First-principles data

Calculations on the dissociative attachment process e + HfOI → I + HfO⁻ in the gas phase with B2GP-PLYP-D3(BJ)//ωB97X-D3(BJ) (remark: not checked against measurements; includes a large, rough spin-orbit shift) yield a thermochemical onset at 0 K of 2.45 eV.
Calculations on an O atom (bonded to 2 In and 1 Zn; 2.99 Å from the defect) at an O vacancy holding one H (charge +1; as H on metal; the missing O was bonded to 1 In, 1 Ga and 2 Zn; nearest metals Ga at 1.9 Å, Zn at 2.1 Å, Zn at 2.5 Å, In at 2.6 Å and Ga at 3.5 Å) in melt-quenched amorphous InGaZnO4 (quench rate 3 K/ps) with r²SCAN (remark: not checked against measurements; a learned potential made the glass; without the cell's charged background, about 0.2 eV higher per unit of positive charge; with the core hole its sign may differ) yield a ΔEB(O 1s, initial state) with respect to the pristine-film O average of -0.35 eV and an initial-state O 1s core-level binding energy shift relative to the same atom in the defect-free structure of 0.09 eV.
With RPBE + dilute-defect thermodynamics, we obtain for LuAl3 (space group Pm-3m) (0.2 at.% Al-rich) (remark: the same calculation in r2SCAN missed its lab check on diffusion in compounds; a lower path may exist) an effective activation energy for Lu vacancy-mediated diffusion at 300 °C (formation + migration) of 3.29 eV, an Arrhenius activation energy of Al antisite-vacancy pair diffusion at 300 °C, including defect formation and migration of 3.02 eV, an effective activation energy for divacancy-mediated diffusion at 300 °C (formation + migration) of 3.18 eV and a Q_eff (300 °C, Lu interstitial, formation + migration) of 4.74 eV.
With ωB97X-D3(BJ), we obtain for gaseous Rh(MeCp)(SiH3)2 an electric dipole moment of 4.29 D.
With rev-vdW-DF2, we obtain for an adlayer of OH on Al/Ni-terminated NiAl(110) (0.94 nm² cell) an eΦ at an adsorbate coverage of 1.1 per nm² of 4.38 eV and a mean net charge per adsorbate from Bader analysis, coverage 1.1 per nm² of -0.89 e.
Calculations on the aqueous oxidation of the Si-Si bond of SiH(OH)-SiH2 in the ring SiH(OH)(SiH2)4 (a cluster model of amorphous silicon) by H2O2 (stepwise oxidation mechanism, 3 additional explicit waters, etchant concentration 1 mol/L) with B3LYP-D4/C-PCM (remark: this method missed its lab check) yield a G(top) − G(bottom) at 25 °C for the two points that set the ωB97M-V barrier of 76.9 kJ/mol.
With HSE, we obtain for the v_O–F_O center in hexagonal La2O3 (space group P-3m1) (most stable configuration on the diffusion path) (remark: the pair may not be bound; a rival form or path lies close; not checked against measurements) a defect relaxation volume in charge state +3 at EF = E_VBM of 8.6 Å³ and a relaxation volume at charge +3, Fermi level at the bottom of the conduction band of 11.1 Å³.
Calculations on the Si(OH)3(OS(O)2(OH)) → Si(OH)3(OP(O)(OH)2) step in water (H3PO4 consumed, H2SO4 produced) (purely implicit solvation in pure water, undissociated molecules at 1 M) with PBE0-D3(BJ)/SMD//B3LYP-D4 (remark: checked against only a few measurements) yield a ΔG of reaction (25 °C) of -7.3 kJ/mol.
Calculations on Ru adatom on fcc Ir(111), one per surface cell (surface unit cell of area 102 Å²) with r2SCAN + Boltzmann transport (remark: this method missed its lab check) yield a diffuse scattering fraction 1 - p (0 for specular scattering) of 0.756, a one surface's contribution to (ρ − ρ0)d in a thick film of 4.43 μΩ cm nm, a cross section for diffuse scattering per defect of 25.7 Å² and a Δ(ρd) at 1 defect/nm², relative to the clean surface of 1.51 μΩ cm nm.
Calculations on C on Si's site next to a vacancy of Si in α-quartz SiO2 (space group P3221) (charge -3, spin 1/2, about C1 symmetry, nucleus: Si with 4 O at 1.60 to 1.62 Å, part of the defect, 4.0 Å from the atom with the most spin) with HSE (remark: HSE06, which gave the structure, may spread the hole too far) yield a Voronoi spin population of the atom of 0.000 electrons.
With RPBE//rev-vdW-DF2, we obtain for the reaction SiI2N(C(CH3)(NCH(CH3)2))(CH(CH3)2)* → SiIN(C(CH3)(NCH(CH3)2))(CH(CH3)2)* + I* on Si-terminated NiSi2(111) (remark: not checked against measurements) a reaction energy at infinite separation of the adsorbed species of -0.71 eV.
With PW6B95-D3(BJ)//ωB97X-D3(BJ), we obtain for the gas-phase reaction Ru(cyclo[CHCHCHCHN])(EtCp) + Si(NH2)4 → Ru(EtCp)(NH2) + Si(NH2)3(cyclo[NCHCHCHCH]) (second reactant: a molecular model of an amino group; surface modeled: silicon nitride) (remark: not checked against measurements) an enthalpy of the singlet transition state for step 2 of 2 relative to the separated reactants at 298 K of 91.3 kJ/mol.
Calculations on the gas-phase ligand exchange Pt(CH3)2(cod) + AlCl3 → Pt(CH3)(cod)Cl + Al(CH3)Cl2 (cod: 1,5-cyclooctadiene) with ωB97M-V//ωB97X-D3(BJ) yield a quantum tunnelling correction factor at 100 °C from the Eckart model for the highest transition state of 1, a quantum tunnelling correction factor at 200 °C from the Eckart model for the highest transition state of 1, a quantum tunnelling correction factor at 300 °C from the Eckart model for the highest transition state of 1 and a quantum tunnelling correction factor at 400 °C from the Eckart model for the highest transition state of 1.
Calculations on a free-standing (011) slab of nonpolar orthorhombic (Pbcn) Hf0.5Zr0.5O2 with 3 cation layers (orientation given in the axes of a 4.9 × 5.7 × 5.2 Å cell, Hf planes alternating with Zr planes, both faces clean) with r2SCAN+rVV10 (remark: not checked against measurements; it may have no barrier to the lower form; only metastable; the k-mesh can miss a band edge) yield a higher of the two faces' vacuum levels minus the valence band edge energy of 7.02 eV, an ionization energy of the surface with the lower vacuum level of 6.59 eV, a higher-vacuum-level-side electron affinity of 3.12 eV, an electron affinity relative to the lower of the film's two vacuum levels of 2.69 eV and a calculated bandgap (counting any surface states) of 3.9 eV.
Calculations on the W_Cu-N_i pair in Cu (space group Fm-3m) (cell with 108 lattice sites, defect–defect distance 4.10 Å, 1 bridging host atom, N 6-fold coordinated to Cu) with r²SCAN yield a nearest N–Cu separation of 1.89 Å.
Calculations on the reaction C-H* + Hf(NMe2)4 → C-Hf(NMe2)3* + HNMe2 (ligand exchange on a hydrogen-ended surface) on diamond(111), with one H on each top C atom (0.88 nm² surface cell) with HSE06-D3(BJ)//r2SCAN+rVV10 (remark: not checked against measurements) yield an E(separated products) − E(separated reactants) of 1.09 eV and a reaction energy at the most stable site found, from separated reactants to separated products of 1.00 eV.
With r²SCAN, we obtain for interstitial H in a non-crystalline In-Ga-Zn mixed oxide (In:Ga:Zn = 4:2:3 by moles of metal) (q = +1, O–H group with O–In = 2.17, 2.32, 2.34 Å and H···O = 1.89 Å to the next O) (remark: a learned potential made the glass; this method's wavenumbers just missed their lab check) a harmonic ν(O-H) of 3513 cm⁻¹, an O–H bond length of 0.974 Å and a net charge on H by Bader partitioning of 0.59 e.
With rev-vdW-DF2, we obtain for an adlayer of NO on Al/Rh-terminated RhAl(110) (1.01 nm² cell) an eΦ at an adsorbate coverage of 7.9 per nm² of 5.50 eV, a mean net charge per adsorbate from Bader analysis, coverage 7.9 per nm² of -0.88 e, an eΦ at an adsorbate coverage of 11.9 per nm² of 5.83 eV, a mean net charge per adsorbate from Bader analysis, coverage 11.9 per nm² of -0.50 e, an eΦ at an adsorbate coverage of 13.8 per nm² of 6.39 eV and a mean net charge per adsorbate from Bader analysis, coverage 13.8 per nm² of -0.54 e.
Calculations on the reaction of SiH3N(CH3)2 with SiH2Cl2 to form SiH3SiHCl2 and HN(CH3)2 in the gas phase with ωB97M-V//ωB97X-D3(BJ) (remark: not checked against measurements) yield a ΔH of reaction at 298 K of 53.4 kJ/mol, a reaction free energy ΔG at 100 °C and 1 bar of 49.8 kJ/mol, a reaction free energy ΔG at 200 °C and 1 bar of 48.9 kJ/mol, a reaction free energy ΔG at 300 °C and 1 bar of 48.1 kJ/mol and a reaction free energy ΔG at 400 °C and 1 bar of 47.2 kJ/mol.
Calculations on the product-side complex in the gas-phase protolytic ligand exchange SiCl(CH3)3 + N2H4 → Si(CH3)3(NHNH2) + HCl (singlet state) with ωB97X-D3(BJ) yield a H–Cl separation for the bond created by the reaction of 1.69 Å and a H-Cl Mayer bond order (bond formed by the reaction) of 0.47.
Calculations on the gas-phase reaction Cu(EtCp) → Cu + EtCp with PBE0-D3(BJ) (remark: not checked against measurements) yield a bond dissociation enthalpy at 298 K of 197.0 kJ/mol and an entropy of reaction at 298 K and 1 bar of 130 J/(mol K).
Calculations on F on O's site in HfO2 (space group Pca21) (on the O site with 3 Hf neighbours at a mean 2.10 Å, net spin 0 μB at charge +1 and 1 μB at charge 0) with HISS (remark: one charge is never the lowest (negative U)) yield a mass-weighted lattice relaxation ΔQ between the +1 and 0 charge states of 2.96 amu^½ Å and a peak atomic displacement for the +1/0 charge-state pair of 0.23 Å.
Calculations on the Σ = 5 (210) symmetric tilt boundary about [001] in fcc aluminum decorated with substitutional bismuth (areal density of 1 Bi per 0.18 nm² of interface, extension normal to the interface at 0 K, in-plane cell vectors frozen, 32-site bicrystal, minimum width 4.0 Å, interfaces 15 Å apart, strain relative to the Bi-free bicrystal length, tensile stress positive) with GGA-PBEsol yield an axial stress at an applied strain of 0% of -5.7 GPa, an axial stress at an applied strain of 3% of -1.9 GPa, an axial stress at an applied strain of 6% of 1.4 GPa, an axial stress at an applied strain of 9% of 3.6 GPa, an axial stress at an applied strain of 12% of 5.1 GPa and an axial stress at an applied strain of 15% of 6.3 GPa.
Calculations on CH3CH(CH2)CH3 ligand loss from Al(CH3CH(CH2)CH3)(Me-amd)* to give Al(Me-amd)* and CH3CH(CH2)CH3* on the Al/Sc termination of Al3Sc(111) (Me-amd: N,N'-dimethylacetamidinate) with harmonic transition-state theory on r2SCAN+rVV10//rev-vdW-DF2 (remark: the same calculation in rev-vdW-DF2 missed its lab check on barriers) yield a log10 k_fwd (s⁻¹) at 200 °C of 1.6, a log10 k_fwd (s⁻¹) at 300 °C of 3.8, a log10 k_fwd (s⁻¹) at 400 °C of 5.4 and a log10(k_rev/s⁻¹) at 300 °C, per site at unit coverages of 7.5.